{"compound": "NiRuSe4", "space_group": "P2_1/c, no. 14", "system": "absolute temperature 600 K", "method": "DFT (r2SCAN)", "lattice thermal conductivity within one 100 nm grain (a) [W/(m K)]": 3.7, "lattice thermal conductivity within one 100 nm grain (b) [W/(m K)]": 4.3, "lattice thermal conductivity within one 100 nm grain (c) [W/(m K)]": 4.3}
{"compound": "colquiriite lithium calcium aluminium fluoride", "system": "absolute temperature 300 K", "method": "DFT (r2SCAN)", "lattice thermal conductivity within one 100 nm grain (a) [W/(m K)]": 3.5, "lattice thermal conductivity within one 100 nm grain (b) [W/(m K)]": 3.5, "lattice thermal conductivity within one 100 nm grain (c) [W/(m K)]": 3.9}
{"compound": "Ga2TeSe2", "space_group": "I41md", "system": "at 600 K", "method": "r²SCAN+rVV10", "lattice thermal conductivity within one 100 nm grain (a) [W/(m K)]": 0.96, "lattice thermal conductivity within one 100 nm grain (b) [W/(m K)]": 0.96, "lattice thermal conductivity within one 100 nm grain (c) [W/(m K)]": 0.82}
{"compound": "Ba2HfTe2S2", "space_group": "I4/mmm, no. 139", "system": "absolute temperature 600 K", "method": "r²SCAN+rVV10", "lattice thermal conductivity within one 100 nm grain (a) [W/(m K)]": 1.5, "lattice thermal conductivity within one 100 nm grain (b) [W/(m K)]": 1.5, "lattice thermal conductivity within one 100 nm grain (c) [W/(m K)]": 0.54}
{"compound": "Ba7Cr(BO3)6", "space_group": "P-1, no. 2", "system": "absolute temperature 600 K", "method": "r²SCAN+U", "lattice thermal conductivity within one 100 nm grain (a) [W/(m K)]": 0.76, "lattice thermal conductivity within one 100 nm grain (b) [W/(m K)]": 0.77, "lattice thermal conductivity within one 100 nm grain (c) [W/(m K)]": 0.79}
{"compound": "alpha-beryllium diiodide", "space_group": "Ibam, no. 72", "system": "absolute temperature 300 K", "method": "r²SCAN+rVV10", "lattice thermal conductivity within one 100 nm grain (a) [W/(m K)]": 0.46, "lattice thermal conductivity within one 100 nm grain (b) [W/(m K)]": 0.43, "lattice thermal conductivity within one 100 nm grain (c) [W/(m K)]": 3.0}
{"compound": "ZrWO4", "space_group": "I4_1/amd, no. 141", "system": "absolute temperature 600 K", "method": "r²SCAN+U", "lattice thermal conductivity within one 100 nm grain (a) [W/(m K)]": 6.1, "lattice thermal conductivity within one 100 nm grain (b) [W/(m K)]": 6.1, "lattice thermal conductivity within one 100 nm grain (c) [W/(m K)]": 6.3}
{"compound": "CaFeGaO4", "space_group": "Cmcm, no. 63", "system": "absolute temperature 300 K", "method": "r²SCAN+U", "lattice thermal conductivity within one 100 nm grain (a) [W/(m K)]": 9.1, "lattice thermal conductivity within one 100 nm grain (b) [W/(m K)]": 7.0, "lattice thermal conductivity within one 100 nm grain (c) [W/(m K)]": 20}
{"compound": "Mn6SbO12", "space_group": "R-3, no. 148", "system": "absolute temperature 300 K", "method": "r²SCAN+U", "remark": "metallic, and in good metals electrons carry most of the heat; the lattice part leaves out scattering by electrons, so may be too high", "lattice thermal conductivity within one 100 nm grain (a) [W/(m K)]": 2.6, "lattice thermal conductivity within one 100 nm grain (b) [W/(m K)]": 2.6, "lattice thermal conductivity within one 100 nm grain (c) [W/(m K)]": 2.0}
{"compound": "Y2MoO6", "space_group": "C2/c", "system": "at 600 K", "method": "DFT (r2SCAN)", "lattice thermal conductivity within one 100 nm grain (a) [W/(m K)]": 1.7, "lattice thermal conductivity within one 100 nm grain (b) [W/(m K)]": 1.6, "lattice thermal conductivity within one 100 nm grain (c) [W/(m K)]": 2.0}
{"compound": "Au2Se", "space_group": "P4/nmm, no. 129", "system": "absolute temperature 300 K", "method": "r²SCAN+rVV10", "lattice thermal conductivity within one 100 nm grain (a) [W/(m K)]": 1.6, "lattice thermal conductivity within one 100 nm grain (b) [W/(m K)]": 1.6, "lattice thermal conductivity within one 100 nm grain (c) [W/(m K)]": 0.41}
{"compound": "barium nitridoborate", "space_group": "P2_12_12_1, no. 19", "system": "absolute temperature 300 K", "method": "DFT (r2SCAN)", "lattice thermal conductivity within one 100 nm grain (a) [W/(m K)]": 1.1, "lattice thermal conductivity within one 100 nm grain (b) [W/(m K)]": 0.87, "lattice thermal conductivity within one 100 nm grain (c) [W/(m K)]": 0.79}
{"compound": "BaZrSi3O9", "space_group": "P-6c2", "system": "at 300 K", "method": "DFT (r2SCAN)", "lattice thermal conductivity within one 100 nm grain (a) [W/(m K)]": 1.7, "lattice thermal conductivity within one 100 nm grain (b) [W/(m K)]": 1.7, "lattice thermal conductivity within one 100 nm grain (c) [W/(m K)]": 2.7}
{"compound": "BaSr3S4", "space_group": "Cmmm, no. 65", "system": "absolute temperature 300 K", "method": "r²SCAN+rVV10", "lattice thermal conductivity within one 100 nm grain (a) [W/(m K)]": 3.7, "lattice thermal conductivity within one 100 nm grain (b) [W/(m K)]": 3.3, "lattice thermal conductivity within one 100 nm grain (c) [W/(m K)]": 4.2}
{"compound": "CaLa2Te4", "space_group": "I-42d, no. 122", "system": "absolute temperature 300 K", "method": "r²SCAN+rVV10", "lattice thermal conductivity within one 100 nm grain (a) [W/(m K)]": 0.84, "lattice thermal conductivity within one 100 nm grain (b) [W/(m K)]": 0.84, "lattice thermal conductivity within one 100 nm grain (c) [W/(m K)]": 0.91}
{"compound": "Sm2O2S", "space_group": "P-3m1", "system": "at 600 K", "method": "DFT (r2SCAN)", "lattice thermal conductivity within one 100 nm grain (a) [W/(m K)]": 5.4, "lattice thermal conductivity within one 100 nm grain (b) [W/(m K)]": 5.4, "lattice thermal conductivity within one 100 nm grain (c) [W/(m K)]": 3.0}
{"compound": "LiMoO2(PO4)", "space_group": "P2_1/c, no. 14", "system": "absolute temperature 300 K", "method": "DFT (r2SCAN)", "lattice thermal conductivity within one 100 nm grain (a) [W/(m K)]": 1.7, "lattice thermal conductivity within one 100 nm grain (b) [W/(m K)]": 1.0, "lattice thermal conductivity within one 100 nm grain (c) [W/(m K)]": 1.3}
{"compound": "Pb2Cu(BO3)2", "space_group": "P2_1/c, no. 14", "system": "absolute temperature 300 K", "method": "DFT (r2SCAN)", "lattice thermal conductivity within one 100 nm grain (a) [W/(m K)]": 1.3, "lattice thermal conductivity within one 100 nm grain (b) [W/(m K)]": 1.3, "lattice thermal conductivity within one 100 nm grain (c) [W/(m K)]": 1.2}
{"compound": "tungsten(IV) selenide", "space_group": "P-6m2, no. 187", "system": "absolute temperature 300 K", "method": "r²SCAN+rVV10", "lattice thermal conductivity within one 100 nm grain (a) [W/(m K)]": 23, "lattice thermal conductivity within one 100 nm grain (b) [W/(m K)]": 23, "lattice thermal conductivity within one 100 nm grain (c) [W/(m K)]": 0.47}
{"compound": "InGeWO6", "space_group": "P4_2nm, no. 102", "system": "absolute temperature 600 K", "method": "r²SCAN+U", "lattice thermal conductivity within one 100 nm grain (a) [W/(m K)]": 5.3, "lattice thermal conductivity within one 100 nm grain (b) [W/(m K)]": 5.3, "lattice thermal conductivity within one 100 nm grain (c) [W/(m K)]": 4.8}
{"compound": "TiSb3S8", "space_group": "R-3m, no. 166", "system": "absolute temperature 600 K", "method": "r²SCAN+rVV10", "remark": "metallic, and in good metals electrons carry most of the heat; the lattice part leaves out scattering by electrons, so may be too high", "lattice thermal conductivity within one 100 nm grain (a) [W/(m K)]": 2.6, "lattice thermal conductivity within one 100 nm grain (b) [W/(m K)]": 2.6, "lattice thermal conductivity within one 100 nm grain (c) [W/(m K)]": 0.59}
{"compound": "brannerite-type manganese(II) metavanadate", "space_group": "C2/m, no. 12", "system": "absolute temperature 300 K", "method": "r²SCAN+U", "lattice thermal conductivity within one 100 nm grain (a) [W/(m K)]": 2.7, "lattice thermal conductivity within one 100 nm grain (b) [W/(m K)]": 5.7, "lattice thermal conductivity within one 100 nm grain (c) [W/(m K)]": 2.7}
{"compound": "CuInMo2O8", "space_group": "C2/c, no. 15", "system": "absolute temperature 600 K", "method": "DFT (r2SCAN)", "lattice thermal conductivity within one 100 nm grain (a) [W/(m K)]": 1.6, "lattice thermal conductivity within one 100 nm grain (b) [W/(m K)]": 1.1, "lattice thermal conductivity within one 100 nm grain (c) [W/(m K)]": 2.5}
{"compound": "MgNiP2O7", "space_group": "P-1", "system": "at 300 K", "method": "r²SCAN+U", "lattice thermal conductivity within one 100 nm grain (a) [W/(m K)]": 3.6, "lattice thermal conductivity within one 100 nm grain (b) [W/(m K)]": 4.4, "lattice thermal conductivity within one 100 nm grain (c) [W/(m K)]": 4.3}